r2SCAN+rVV10 gives CrRuO5 [P-42_1m] an average volume per atom of 11.0 Å³/atom.

r2SCAN predicts that Ni5N [I4/m] has a modulus of rigidity of 67 GPa and a Young modulus of 182 GPa.

r2SCAN+rVV10 predicts that RhSiSe3Cl [Cm] has a volumetric mass density of 4.71 g/cm3, a ΔE vs. competing phases of 20 meV atom⁻¹ and an E_coh of 4.06 eV atom⁻¹.

r2SCAN gives Ca7B2 [P4/mmm] a magnetization M of 0.00 μB per atom.

r2SCAN predicts that Li8NbSe6 [R-3] has a K0 of 41 GPa.

r2SCAN predicts that BC8 Ge has a formation energy per atom of 0.17 eV atom⁻¹.

HSE06+D3 gives LiBaMgSbTe [Pnma] an average volume per atom of 28.3 Å³/atom.

r2SCAN predicts that W2Mo2Mn3 [P6/mmm] has a volumetric mass density of 12.10 g/cm3, a ΔE vs. competing phases of 112 meV atom⁻¹, an E_coh of 5.16 eV atom⁻¹ and a D(EF) of 0.52 per eV per atom.

r2SCAN+U gives Sr2CuSbO6 [Fm-3m] a magnetization M of 0.00 μB per atom.

r2SCAN predicts that CoNiIr3In2 [Pm] (remark: the magnetic order is undecided) has a magnetization M of 0.46 μB per atom.

r2SCAN+rVV10 predicts that Cu3Ge2Sb5 [I-4m2] has an average volume per atom of 25.6 Å³/atom.

r2SCAN+rVV10 predicts that Ti2TaS5 [P-3m1] (remark: the magnetic order is undecided) has a maximum local moment m_max of 0.38 μB, a volume magnetization μ0M of 0.02 T, an unsigned degree of spin polarisation at EF of 25 % and a magnetic energy difference ΔE = E_other − EFM (lowest-energy other order) of 0.0 meV per magnetic atom.

r2SCAN+U gives La2TbTiO6 [Pmn2_1] a formation energy per atom of -3.69 eV atom⁻¹.

r2SCAN+rVV10 gives Zr3NbSe8 [R-3m] an average volume per atom of 25.3 Å³/atom.

r2SCAN+U gives ordered Sr3Zr0.5Ti1.5TcO9 [P2_1/c] an E(lowest collinear) − E(spin spiral) of 4.0 meV per magnetic atom, a spin-spiral period length 2π/q of 20 Å and a spin rotation per unit length along the spiral propagation direction of 178 ° per nm.

r2SCAN+U predicts that Tl2NiGeO5 [C2/m] (remark: the magnetic order is undecided) has a maximum local moment m_max of 1.69 μB, a volume magnetization μ0M of 0.00 T, an unsigned degree of spin polarisation at EF of 0.00 % and a magnetic energy difference ΔE = E_other − EFM (lowest-energy other order) of -3 meV per magnetic atom.

r2SCAN predicts that Ca2Y2O5 [P-3] has a volumetric mass density of 4.29 g/cm3, a ΔE vs. competing phases of 84 meV atom⁻¹ and an E_coh of 6.45 eV atom⁻¹.

r2SCAN gives Hf2TaC [P21/m] a volumetric mass density of 13.64 g/cm3, a ΔE vs. competing phases of 46 meV atom⁻¹, an E_coh of 7.61 eV atom⁻¹ and a D(EF) of 0.73 per eV per atom.

r2SCAN predicts that Ti11CrGa6 [P-31m] has a volumetric mass density of 5.82 g/cm3, a ΔE vs. competing phases of 39 meV atom⁻¹, an E_coh of 4.42 eV atom⁻¹ and a D(EF) of 0.56 per eV per atom.

r2SCAN+rVV10 gives CuAlSnF7 [P1] a formation energy per atom of -2.85 eV atom⁻¹.

r2SCAN+U+rVV10 predicts that YCu3ScTc3O12 [R-3] has an average volume per atom of 10.7 Å³/atom.

r2SCAN predicts that Fe9Si [P4/mmm] has a volumetric mass density of 7.59 g/cm3, a ΔE vs. competing phases of 44 meV atom⁻¹, an E_coh of 4.73 eV atom⁻¹ and a D(EF) of 0.53 per eV per atom. As measured, Fe0.9Si0.1 (disordered bcc solid solution, Im-3m) has a density of 7.55 g/cm³ (298 K, approximate value).

r2SCAN predicts that LiAl(SeO4)2 [C2/m] has a magnetization M of 0.00 μB per atom.

r2SCAN predicts that VO2(B) [C2/m] has a formation energy per atom of -2.64 eV atom⁻¹. Experiment gives V2O4 (P21/c) a formation enthalpy of -342 kcal/mol (298 K).